{"formula": "gas-phase dissociative electron attachment e⁻ + Mg(iPr)2 → Mg(iPr)⁻ + iPr", "xc": "PBE0-D3(BJ)//ωB97X-D3(BJ)", "remark": "not checked against measurements", "thermochemical threshold energy at 0 K [eV]": 1.01}
{"formula": "trigonal ditantalum nitride", "sg": "P-31m", "case": "substitutional La on the Ta site, chemical potentials bounded by the elemental phases or spontaneous vacancy formation, competing compounds not considered", "xc": "r2SCAN", "remark": "not checked against measurements", "solution energy (Ta-rich, La from bulk La) [eV]": 3.17, "solution energy (N-rich, La from bulk La) [eV]": 1.63}